Simulation summary

Co3Ni2AgAl15 [Cm] by r²SCAN → calculated electronic band gap 0.0 eV
KB2TaO6 [Pmn2_1] by r²SCAN → lattice constant a 7.429 Å, cell length b 3.910 Å, unit cell dimension c 9.285 Å
(100)-oriented zirconium titanate surface [P-42_1m], 7.1 Å thick film by PBEsol → ⟨d_NN⟩ 1.910 Å, film thickness t from the outermost nuclear positions 6.718 Å, shortest interatomic distance d_min 1.812 Å
Ba3Sr3SnPb2Ge3 [C2] by r2SCAN+rVV10+SOC (remark: doubtful: it includes the strain energy of another functional's geometry) → formation enthalpy -0.7 eV/atom
VCo5 [Cmmm] by PBEsol+DMFT → largest screened d-shell local moment in the paramagnetic phase 0.424 μB, instantaneous d-shell moment (maximum over sites) 1.854 μB, QP mass enhancement 1.684
Hf2CN [P4/nmm], (100) surface, 9.7 Å film by r2SCAN+SOC → WF 3.2 eV
Fe2GeSi [P4/mmm], (110) surface, 7.9 Å film by HSE06 → D(E) averaged from about 0.2 eV below to about 0.2 eV above E_F 0.309 states/eV per atom
SnPt23Al8 [P4/mmm] by SOGGA → D(E) averaged from about 0.4 eV below to about 0.4 eV above E_F 0.435 states/eV per atom
(0001)-oriented Cs2TaBr6 surface [P-3m1], 12.5 Å thick film by MS0 → WF 3.4 eV
(111)-oriented L12 CrPt3 surface, 4.5 Å thick film by HSE06 (remark: doubtful) → WF 5.2 eV
Pu2Pt [Pnma], (001) surface, 18.4 Å film by LDA → D(E) averaged from about 0.2 eV below to about 0.2 eV above E_F 4.218 states/eV per atom, DOS spin polarization near E_F 86.95 %, largest atomic spin magnetic moment 5.162 μB
Ti2W [I4/mmm] by v2-sregTM → D(E) averaged from about 0.2 eV below to about 0.2 eV above E_F 1.678 states/eV per atom, mean Fermi speed 2.624 10⁵ m/s
Ti5CrN6 [C2/m], W substituting for Ti (site 3 of 3), 1 in 15 by MS-B86bl (remark: not the ground state) → D(E) averaged from about 0.4 eV below to about 0.4 eV above E_F 0.381 states/eV per atom, DOS spin polarization near E_F -5.36 %, total spin moment per cell 6.852 μB, largest atomic spin magnetic moment 2.350 μB
MgZrZnSn [P-1] by GAM → mean atomic volume 20 Å³/atom
Fe3Ge [Pm-3m] by PBEsol+DMFT → largest screened d-shell local moment in the paramagnetic phase 1.758 μB, instantaneous d-shell moment (maximum over sites) 2.311 μB
(11-20)-oriented MgZnGa surface [P-6m2], 13.0 Å thick film by MS-PBEl (remark: doubtful: it includes the strain energy of another functional's geometry) → surface energy 0.9 J m⁻²
tetragonal potassium niobium oxide, Ni substituting for Nb (NiNb), Ni doping level: 16.7% by BEEF-vdW → calculated largest energy gap near the Fermi level 1.107 eV, calculated energy gap between occupied and unoccupied states 0.000 eV
MgY2Rh3 [P-3m1], (10-10) surface, 12.1 Å film by r²SCAN (remark: doubtful) → D(E) averaged from about 0.2 eV below to about 0.2 eV above E_F 0.357 states/eV per atom
Ti4SiC2Sb [P-6m2], (11-20) surface, 7.8 Å film by HSE12 → WF 3.7 eV
AgBC4P2N2 [Cmm2] by HSE06 → formation enthalpy 0.6 eV/atom
MoCo5 [P-62m] by PBEsol → formation enthalpy 0.0 eV/atom
Pd4Au4Bi, (100) film, about 9 Å thick (on the ordered crystal's own axes), with Li for the outermost Au by HISS → calculated electronic band gap 0.0 eV
In3GaAl4P8 [Pm], neutral P vacancy (VP) (site 2 of 8), 32-atom simulation cell, with respect to the elemental phases by PBEsol (remark: doubtful) → E_f 3.5 eV
RhCo4 [I4/mmm], (110) surface, 5.4 Å film by HSE06 (remark: doubtful: the cells may be in different spin or electronic states, so their differences needn't come from the stated change) → D(E) averaged from about 0.2 eV below to about 0.2 eV above E_F 0.340 states/eV per atom, DOS spin polarization near E_F -39.56 %, largest atomic spin magnetic moment 2.173 μB